cubic Mg-Ti-Rh-Ga compound MgTiRhGa [F-43m] | WC | electron band mass: 1.58 m_e
rhombohedral Mg-Mn-Au-Sn compound MgMnAu3Sn [R3m] | PBEsol (remark: not the ground state) | density of states within about 0.4 eV of the Fermi energy: 0.537 states/eV per atom | spin polarisation near the Fermi level: -37.08 % | max. Γ phonon freq. (computed cell): 254.4 1/cm | maximum site-projected spin moment: 3.943 μ_B
tetragonal CaCu2S4Si [I-42m], lattice fixed to that of SrCu2SiS4 | PBEsol (remark: without LO-TO splitting) | top zone-centre optical mode: 503 1/cm
monoclinic platinum telluride PtTe5 [P2/m], +2.25% [010]/[100] shear strain | PET-OMat-S (machine-learned potential) | softest optical mode frequency at q = 0 (negative if unstable): 32.33 1/cm
rhombohedral Ba2SeTe [R-3m] | vdW-DF3-opt1 | average volume per atom: 39 Å³/atom
tetragonal rubidium potassium oxide Rb3KO2 [P-4m2] | PBEsol | softest optical mode frequency at q = 0 (negative if unstable): 25.73 1/cm | average high-frequency dielectric constant: 3.497 | orientationally averaged refractive index in the long-wavelength limit: 1.870
tetragonal Cs-K-Ga-Pb compound CsKGa2Pb2 [P4mm] | PBEsol (remark: without LO-TO splitting) | top zone-centre optical mode: 147 1/cm
rhombohedral AlCl3 (aluminum trichloride) [R-3], pressurized to 3 GPa | HSE06+D3 | calculated smallest direct gap: 6.992 eV
tetragonal N4Si2SrZn [I-4] | PBEsol on HSE06 bands with spin–orbit coupling | spherically averaged electron mobility μn (300 K): 99.91 cm² V⁻¹ s⁻¹ | basal-plane electron mobility at room temperature: 102.8 cm² V⁻¹ s⁻¹ | c-axis electron mobility at room temperature: 94.25 cm² V⁻¹ s⁻¹
tetragonal Cl4Fr2I2Mn [I4/mmm] | HSEsol | net magnetization: 0.3 μB per atom
orthorhombic Mg-Zr-Co compound MgZrCo [Cmcm], pressurized to 6 GPa | PBEsol (remark: without LO-TO splitting) | top zone-centre optical mode: 314 1/cm
trigonal hafnium titanium bismuth phosphide Hf3TiBi2P2 [P3m1] | r2SCAN | crystal density: 10.69 g/cm³ | average nearest-neighbor distance: 2.641 Å | cell length a: 3.800 Å | unit cell dimension c: 13.21 Å | ⟨d⟩ from the Ti site to its 3 NNs: 2.484 Å